Simulation summary

Calculations on Ba3SrCu2As2O2 in Pm with DFT-HSE06 yield a mean separation ⟨d⟩ between barium and its 2 closest neighbors of 2.738 Å and a mean separation ⟨d⟩ between strontium and its 2 closest neighbors of 2.701 Å.